Calculated properties

Crystal; Symmetry; Case; Method; Remark; Result
amorphous InGaZnO4 of low density (5.24 g/cm³); -; "O atom (bonded to 2 In and 2 Zn; 3.12 Å from the defect) at interstitial H (charge -1; as a hydroxyl; nearest metals Zn at 2.5 Å, Ga at 2.7 Å, In at 2.9 Å, Ga at 3.3 Å and Ga at 3.6 Å)"; r2SCAN; "not checked against measurements; a learned potential made the glass; metals trap two of the electrons, and in HSE06 such forms are almost never as stable as charge +1; includes a lasting rearrangement of the glass; without the cell's charged background, about 0.2 eV higher per unit of positive charge; with the core hole its sign may differ"; "initial-state contribution to the O 1s binding energy shift from the average over O atoms in the defect-free film -0.33 eV; O 1s binding energy shift without final-state effects, relative to the same atom in the absence of the defect -0.13 eV"
bare Rh(111); -; Nb atom (bonded to 5 Cl, and to 3 Rh of the surface) of intact adsorbed NbCl5, coverage 1.01 per nm²; r2SCAN ΔSCF on r2SCAN+rVV10 geometries; "not checked against measurements; at best metastable, as a reacted form is lower; less sure for a transition metal in a compound"; "E_B(Nb 3d5/2) + Φ(adsorbate-free surface) − E_B(Nb 3d5/2 of Nb bonded to 5 Cl in gas-phase NbCl5) -4.95 eV; niobium 3d5/2 chemical shift (initial-state part, relative to niobium bonded to 5 Cl in NbCl5 vapour, after adding the work function of the surface without adsorbates) -1.52 eV; Nb 3d5/2 binding-energy shift due to final-state effects, relative to niobium bonded to 5 chlorine atoms in gaseous NbCl5, after adding the work function of the surface without adsorbates -3.43 eV"
clean (0001) facet of Ru; -; tetrakis(dimethylamido)zirconium adsorbed, 1.01 nm² cell; transition-state theory on optB88-vdW//r2SCAN+rVV10; "not checked against measurements; crowded by its periodic images"; "activation energy of non-dissociative desorption at 250 °C (Arrhenius) 3.32 eV; log10 of the rate coefficient for molecular desorption in s⁻¹ at 150 °C -15.7; log10 of the rate coefficient for molecular desorption in s⁻¹ at 250 °C -8.2; log10 of the rate coefficient for molecular desorption in s⁻¹ at 350 °C -3.0; log10 of the rate coefficient for molecular desorption in s⁻¹ at 450 °C 0.6"
gaseous PHCl2; -; name: dichlorophosphine; binary-encounter-Bethe (BEB) theory on Hartree-Fock orbitals with an ωB97M-V threshold; not checked against measurements; "total electron-impact ionization cross section at the peak 9.75 Å²; electron energy at the peak of the ionisation cross section 68 eV"
wurtzite aluminium nitride; P6_3mc; O at an interstitial site (O_i), in its lowest form at each charge; HSE06; not checked against measurements; "change in defect formation energy at -1.5% volumetric strain under hydrostatic deformation, charge state 0 187 meV; change in defect formation energy at +1.5% volumetric strain under hydrostatic deformation, charge state 0 -182 meV; ΔE_form (-2% biaxial strain, (001) plane, q = 0) 167 meV; ΔE_form (+2% biaxial strain, (001) plane, q = 0) -276 meV; change in defect formation energy at -1% strain under uniaxial stress along [100] for charge state 0, most favorable orientation 1 meV; change in defect formation energy at +1% strain under uniaxial stress along [100] for charge state 0, most favorable orientation -54 meV"
Si(100)-(2×1), with one NH2 and one H on each dimer, and every NH2 on the same side of the row; -; "band of the bend of NH bonded to two Si (the higher in wavenumber of 2 such; one mode per cell) at the reacting site after the step N-H* + SiMe3(NMe2) → N-SiMe3* + HNMe2, 1.2 nm² cell"; PBEsol; "not checked against measurements; the product may have lower forms"; surface-normal component of the infrared intensity per cell 60 km/mol
gas-phase dissociative ionization e⁻ + SiH3(tBu) → SiH2(tBu)⁺ + H + 2 e⁻; -; -; B2GP-PLYP-D3(BJ)//ωB97X-D3(BJ); not checked against measurements; thermodynamic energy threshold E_thr at 0 K 10.70 eV
Ta(CH3O)2N adsorbed on N-terminated ε-TaN(10-11); -; -; rev-vdW-DF2; this method missed its lab check; reaction energy of formation from solid tantalum and the gases CH4, H2O, NH3 and H2 -2.96 eV